1. W (110), bare, reaction Mo(NMe2)4 → Mo(NMe2)3* + NMe2* (Mo(NMe2)4 = tetrakis(dimethylamido)molybdenum) at a full inhibitor layer of aniline (bound by aniline → C6H6N* + ½ H2; 2.7 per nm²), less one molecule per cell,, 1.48 nm² supercell: rev-vdW-DF2//r²SCAN+rVV10 (remark: not checked against measurements) reaction energy with the products still adsorbed, referenced to the separated reactants -0.27 eV